compound, space group, case, functional, remark, result
reaction Ni(acac)2(g) + 1/2 (CH3)3CNH2(g) → Ni(s) + 2 Hacac(g) + 3/4 C2H4(g) + 1/2 HCN(g), -, "Hacac: acetylacetone (enol), acac: acetylacetonate", ωB97M-V with measured sublimation enthalpies, this method missed its lab check, heat of reaction at 298 K (ΔH) 1.20 eV
monoclinic hafnium dioxide, P21/c, "complex of substitutional barium on the hafnium site and substitutional sulfur on the oxygen site, lowest-energy structure taken separately for each charge", r2SCAN, its two charges lie on unlike sites or axes; not checked against measurements, (0/−2) charge transition level above the VBM 1.97 eV; pressure coefficient of the (0/-2) transition level relative to the valence band maximum 8 meV/GPa; ∂(E_CBM − ε(0/-2))/∂P -3 meV/GPa
epitaxial Al0.25Ga0.75As constrained to the in-plane lattice of its GaAs(001) substrate, -, As atom (bonded to 1 Al at 2.43 Å and 3 Ga at 2.45 to 2.48 Å; 4.1 Å from the defect's centre; 4.9 Å into the Al0.25Ga0.75As from the interface) at Ga on As's site (charge -1; spin moment 1 μB; 4.9 Å into the Al0.25Ga0.75As from the interface) in a stack, r2SCAN ΔSCF on HSE06 geometries, atoms' shifts narrowly missed their lab check; one small model of the interface; the alloy is an ordered stand-in; the mean of any spin-split line; not converged with the cell's size, defect-induced shift in the As 3d binding energy of the same atom -0.37 eV
gaseous Y(iPr)Cl2, -, name: dichloro(isopropyl)yttrium, binary-encounter-Bethe (BEB) theory on Hartree-Fock orbitals with an ωB97M-V threshold, not checked against measurements, "k_iz (Maxwellian, T_e = 2 eV) 5.5e-16 m³/s; k_iz (Maxwellian, T_e = 3 eV) 4.2e-15 m³/s; k_iz (Maxwellian, T_e = 5 eV) 2.6e-14 m³/s; k_iz (Maxwellian, T_e = 10 eV) 1.3e-13 m³/s"
the reaction SiH3N(CH3)2* → SiH2N(CH3)2* + H* on Si-terminated tetragonal MoSi2(112) precovered with 8.1 CO per nm², -, 1.24 nm² cell, harmonic transition-state theory on r2SCAN+rVV10//rev-vdW-DF2, "the same calculation in rev-vdW-DF2 missed its lab check on clean surfaces' barriers; the layer has a lower arrangement that the search missed; the surface itself rearranges; counts from the reactant's rearranged layer; the top may be too high, as its layer is in a higher form than the reactant's; may include a further rebuilding of the surface; only an estimate, as no saddle converged; may be too fast, as any rise to the separated fragments isn't counted", "log₁₀ of the reaction probability per gas-surface collision at 300 °C, without blocking by the layer -10.1"
aluminum nitride (AlN), P63mc, "Al knock-on, wurtzite lattice, 4 N nearest neighbours, simulation cell of 192 atoms at 0 K, initial velocity at roughly 3° to [10-10] and 59° to the direction towards a bonded neighbour, along a line passing 0.5 Å from the N atom 3.6 Å in front, a single 97.2 eV recoil event", r2SCAN molecular dynamics, -, time at which the potential energy reaches its maximum 61.8 fs; PKA displacement at the potential energy maximum 4.67 Å; d_min(Al–Al) reached in the cell 1.59 Å; Al–N distance of closest approach in the simulation cell 1.10 Å; d_min(N–N) reached in the cell 1.10 Å
"H-transfer step from adsorbed CH3CH2CH2 to the Rh(100) surface, CH3CH2CH2* → CH3CHCH2* + H*", -, -, rev-vdW-DF2, -, "d(C–H) at the transition state for the bond being cleaved 1.46 Å; ν‡ (magnitude of the imaginary frequency, fixed slab) 778 cm^-1; Bader charge on the adsorbate in the transition state (net) -0.06 e; E_ZPE(TS) − E_ZPE(IS) -0.10 eV"
trinickel aluminide (Ni3Al), Pm-3m, "L1₂ structure, shear on (111) along [1-10], all other stresses relaxed", PBEsol, -, strain normal to the shear plane at 1.4% shear strain 0.0 %; strain normal to the shear plane at 3.5% shear strain 0.0 %; strain normal to the shear plane at 7% shear strain 0.1 %; strain normal to the shear plane at 10.5% shear strain 0.2 %; strain normal to the shear plane at 14% shear strain 0.3 %; strain normal to the shear plane at 16.2% shear strain 0.3 %